Calculated properties

We ran HSE06 with spin-orbit coupling on Hg1 Li2 Sn1 Te4 (Pmn2₁) and found that its band gap with spin-orbit coupling in HSE06 is 1.12 eV, its spin splitting at the valence edge in HSE06 is 0.000 meV, its linear coefficient of the valence edge's spin splitting in HSE06 is 0.11 eV Å, its share of Rashba's pattern in the valence edge's spins in HSE06 is 93 %, its share of the valence edge's spins on one axis in HSE06 is 75 % and its overall share of the valence edge's spins on one axis in HSE06 is 63 %.
We ran HSE06 with spin-orbit coupling on MoS2 (P-6m2) and found that its band gap with spin-orbit coupling in HSE06 is 1.73 eV, its spin splitting at the valence edge in HSE06 is 0.000 meV, its linear coefficient of the valence edge's spin splitting in HSE06 is 0.00 eV Å, its share of Rashba's pattern in the valence edge's spins in HSE06 is 0.00 %, its spin splitting at the conduction edge in HSE06 is 18 meV and its valley splitting of the valence edge in HSE06 is 0.000 meV.
When Sb2 Si1 Te4 (R3̄m) is calculated with HSE06 with spin-orbit coupling, the band gap with spin-orbit coupling in HSE06 is 0.07 eV, the spin splitting at the valence edge in HSE06 is 0.000 meV, the linear coefficient of the valence edge's spin splitting in HSE06 is 0.00 eV Å, the share of Rashba's pattern in the valence edge's spins in HSE06 is 0.00 %, the spin splitting at the conduction edge in HSE06 is 0.000 meV and the linear coefficient of the conduction edge's spin splitting in HSE06 is 0.00 eV Å.